Simulation summary

| crystal | functional | length of the newly formed Si–S bond in the first product [angstrom] | MBO of the newly formed Si–S bond in product 1 | Hirshfeld stockholder charge on the first product's silicon atom [e] | H-Cl distance (new bond, second product) [angstrom] | BO_Mayer(H–Cl) of the new bond in product 2 |
|---|---|---|---|---|---|---|
| the gas-phase protolysis SiH2Cl2 + CH3SH → SiH2ClSCH3 + HCl | ωB97X-D3(BJ) | 2.10 | 1.20 | 0.30 | 1.28 | 0.99 |